Simulation summary

At the MACE-MPA-0 (machine-learned potential) level, Fe2AlSi (P4/mmm) shows a lowest zone-centre optic mode frequency (negative when imaginary) of 191.7 cm^-1.
At the PET-OMat-S (machine-learned potential) level, Co2Cu5 (C2/m) shows a lowest zone-centre optic mode frequency (negative when imaginary) of 109.8 cm^-1.
At the PBEsol level, Ti2Ni2Sn (P42/mnm) shows a lowest zone-centre optic mode frequency (negative when imaginary) of 98.95 cm^-1.
According to PBEsol, ScHfZnIn (P4mm) has a lowest zone-centre optic mode frequency (negative when imaginary) of 98.48 cm^-1.
According to PET-MAD-S 1.6 (machine-learned potential), Rb2PdSSe (Cmc21) has a lowest zone-centre optic mode frequency (negative when imaginary) of 14.86 cm^-1.
At the PET-OMat-S (machine-learned potential) level, SnSi3CGe3 (R3m) shows a lowest zone-centre optic mode frequency (negative when imaginary) of 59.15 cm^-1.
At the PBEsol level, Y2SnTe4 (C2/m) shows a lowest zone-centre optic mode frequency (negative when imaginary) of 54.65 cm^-1.
According to PET-MAD-S 1.6 (machine-learned potential), TiTaMoIr (F-43m) has a lowest zone-centre optic mode frequency (negative when imaginary) of 137.6 cm^-1.
At the PBEsol level, La2Ni2Ag (P4/mbm) shows a lowest zone-centre optic mode frequency (negative when imaginary) of 53.62 cm^-1.
At the PBEsol level, HgZn2Te3 (I-4m2) shows a lowest zone-centre optic mode frequency (negative when imaginary) of 29.55 cm^-1.
At the PBEsol level, BaLaNO (Pca21) shows a lowest zone-centre optic mode frequency (negative when imaginary) of 41.04 cm^-1.
According to MACE-MPA-0 (machine-learned potential), Sc4CP2 (Pbam) has a lowest zone-centre optic mode frequency (negative when imaginary) of 104.4 cm^-1.
According to PBEsol, TiFe2Al5 (I4/mmm) (remark: doubtful: it relaxed to a cell whose proportions differ from the given one's by over 8%) has a lowest zone-centre optic mode frequency (negative when imaginary) of 180.2 cm^-1.
At the PBEsol level, IrRh2Pt (P4/mmm) shows a lowest zone-centre optic mode frequency (negative when imaginary) of 93.81 cm^-1.
At the PBEsol level, Cs2RbI3 (Immm) shows a lowest zone-centre optic mode frequency (negative when imaginary) of 29.72 cm^-1, an average electronic part of the relative permittivity of 2.876 and an isotropically averaged refractive index n(λ → ∞) of 1.696.
At the PET-MAD-S 1.6 (machine-learned potential) level, Cs2ZnSi (Cmcm) shows a lowest zone-centre optic mode frequency (negative when imaginary) of 39.17 cm^-1.